Computed values

Formula & Space group & System & Functional & Remark & Result \\
\hline
MgO & Fm-3m, No. 225 & Co interstitial (Co(i)) & DD-RSH-CAM & a lower state may be missing; a further charge may be stable; this method missed its lab check & highest stable charge 3 e \\
cristobalite-like GeSe2 & I-42d, No. 122 & Ga-for-Ge substitution (GaGe) & DD-RSH-CAM & this method missed its lab check & highest stable charge 1 e; lowest stable charge -1 e \\
Zn2SnO4 & P4122 & interstitial K & r²SCAN with HSE06 band edges & a lower state may be missing & highest stable charge 1 e; lowest stable charge 0.00 e \\
α-GeSe & Pnma & C on Se's site & HSE06 & a further charge may be stable & highest stable charge 0.00 e; lowest stable charge -2 e \\
2H-WSe2 & - & Ni-for-W substitution (NiW) & DD-RSH-CAM & a charge may not be stable; this method missed its lab check & highest stable charge 1 e \\
bromellite (BeO) & - & Mo-for-Be substitution (MoBe) & r²SCAN with HSE06 band edges & a further charge may be stable; the carriers may be the host's own; a charge may not be stable & highest stable charge 4 e \\
3C-SiC & - & Co interstitial (Co(i)) & DD-RSH-CAM & a lower state may be missing; a charge may not be stable; this method missed its lab check & highest stable charge 2 e \\
zinc-blende GeSi & F-43m & Ag on Si's site & DD-RSH-CAM & - & highest stable charge 1 e \\
α-Si3N4 & P31c & C on N's site, on the 2a site with 3 Si neighbours at a mean 1.73 Å & r²SCAN with HSE06 band edges & this method missed its lab check & highest stable charge 1 e; lowest stable charge -1 e \\
HfZrO4 & P21 & Ga on Hf's site, an ordered alloy & r²SCAN with HSE06 band edges & a further charge may be stable; this method missed its lab check & highest stable charge 1 e; lowest stable charge -1 e \\
GaInZnO4 & R3m, No. 160 & Ag interstitial (Ag(i)) & HSE06 & a lower state may be missing; a charge may not be stable; this method missed its lab check & highest stable charge 3 e \\
tetragonal BaTiO3 & P4mm & Si on Ba's site & HSE06 & the perfect host is probably unstable at 0 K; a further charge may be stable & highest stable charge 2 e; lowest stable charge 0.00 e \\
BN & F-43m, No. 216 & Li interstitial (Li(i)) & r²SCAN with HSE06 band edges & a lower state may be missing & highest stable charge 1 e; lowest stable charge 0.00 e \\
hexagonal GaN & - & Si interstitial (Si(i)) & r²SCAN with HSE06 band edges & a further charge may be stable; a lower state may be missing & highest stable charge 4 e; lowest stable charge 0.00 e \\
sinoite (Si2ON2) & - & F-for-N substitution (FN) & DD-RSH-CAM & - & highest stable charge 2 e; lowest stable charge -2 e \\
zincblende CdS & F-43m, No. 216 & W interstitial (W(i)) & HSE06 & a lower state may be missing; a further charge may be stable; this method missed its lab check & highest stable charge 4 e; lowest stable charge 0.00 e \\